Calculated properties

Task: estimate the PBEsol on HSE06 geometries result for the complex formed by Au on a lattice site and In on a lattice site in c-silicon (q = -1, S = 1/2, approximate Cs symmetry).
Answer: integrated spin density summed over all Au sites 0.14 electrons, integrated spin density summed over all In sites 0.01 electrons and integrated spin density summed over all Si sites 0.85 electrons